Calculated properties

We ran r²SCAN+rVV10 shifted to the HSE06 gap on Cs3TlCu2Br8 (space group #164) and found that its n_o(589 nm) is 0.39 and its refractive index at 589 nm for light polarized along c is 0.31.